Computed values

We ran r2SCAN shifted to the HSE06 gap on Rb2AgZnF6 [I4/mmm] and found that its static refractive index n(0) is 1.78, its optical dielectric constant is 3.15, its real refractive index (589 nm) is 2.09, its long-wavelength birefringence is 0.249, its birefringence at 589 nm is 0.459 and its energy at which direct absorption first reaches 1 per micrometre is 2.33 eV.

We ran r2SCAN+rVV10 on PtTiS4 (platinum titanium sulfide) [P2/m, no. 10] and found that its electron effective mass m* is 0.80 m₀.